Computed values

When Fe5MgO9 [P-1] is calculated with r2SCAN+U, the density is 4.89 g/cm3 and the decomposition energy (negative if stable) is 55 meV per atom.

We ran RPBE on HfMoCo2Si2 [Pmn21] (remark: −1.14 eV on another face) and found that its *NH2 adsorption energy ΔE from RPBE is -0.81 eV.